PBEsol run on La3TiAl2O9 (Cmmm), +0.8% biaxial strain in the (001) plane finished: atomic volume = 11.3 Å³ per atom
GFN1-xTB (tight binding) run on Ti₈CN₃ (P2/m, #10), at 3 GPa (remark: doubtful: it relaxed to a cell whose proportions differ from the given one's by over 8%) finished: atomic volume = 12.2 Å³ per atom